Simulation summary

Compound	Space group	measured	Functional	Remark	Bulk modulus B_0 [GPa]
BiSbTe	P3m1	-	PET-MAD-S 1.6 (machine-learned potential)	-	22
CdIn2	C2/m	-	PET-OMAD-S (machine-learned potential)	doubtful: it relaxed to a cell whose proportions differ from the given one's by over 8%	42
rock-salt lead selenide	Fm-3m	bulk modulus 54 GPa (cubic, from elastic constants)	SCAN	-	54
Cr2Te3 (chromium(III) telluride)	R-3	-	PET-OMat-S (machine-learned potential)	-	33
La2GaAl2As	Imm2	-	MACE-MPA-0 (machine-learned potential)	-	69
Sn3SiGe2	Imm2	-	GFN1-xTB (tight binding)	-	65
CsRbPdCl6	F-43m	-	PET-MAD-S 1.6 (machine-learned potential)	-	12
In2Ga4As3N3	Cm	-	PET-OMat-S (machine-learned potential)	-	82
CsRbSnI6	F-43m	-	PBEsol	-	12
Ga4Sb3P	P-43m	-	PBEsol	-	58
Cs6ZnSe4	P63mc	-	PET-OMat-S (machine-learned potential)	-	15
Co10AgPd3	Pm	-	MACE-MPA-0 (machine-learned potential)	-	175
SnSi3C2Ge2	P3m1	-	PBE	-	92
Mn2V2O7 (manganese pyrovanadate)	C2/m	-	r2SCAN	-	111
ZnCdSi2Bi4	I-4	-	SevenNet-0 (machine-learned potential)	-	35
Sr4Te3Se	Pm-3m	-	PBE	-	36
ScGaP2O8	P-4	-	SevenNet-l3i5 (machine-learned potential)	-	19
CuAu-ordered Ga2AsP	P-4m2	-	PBEsol	-	77
PdPt2Au2Ag	Amm2	-	EAM (force field)	-	182
Li3NbTe4	P-43m	-	PBEsol	-	8
Al3Co	Pm-3m	-	optB88-vdW	-	124
ilmenite-type LiNbO3	R-3	LiNbO3 (R3c): bulk modulus 112 GPa	CHGNet 0.3.0 (machine-learned potential)	-	66
Hf4ZrCN4	R3m	-	MACE-MPA-0 (machine-learned potential)	-	269
RuIrPtNiAl4	Pmmm	-	r2SCAN	-	215
Ga3Al3As2PSb3	P31m	-	PBE+D3(BJ)	-	62
ZrSiC2	R3m	-	PET-OMat-S (machine-learned potential)	doubtful: the cell is unstable against strain in DFT	153
Rb4PdPtC4	C2/m	-	PBE	-	33
AuGaGeTeSe3	P1	-	MACE-MPA-0 (machine-learned potential)	-	29
Ga3BNP3	Amm2	-	PBEsol	-	116
TiMoAl6	C2/m	-	PET-OMat-S (machine-learned potential)	-	121
W2MoSiGe5	C2	-	PET-MAD-S 1.6+D3(BJ) (machine-learned potential)	-	183
InAlO3	R32	-	SevenNet-0 (machine-learned potential)	-	179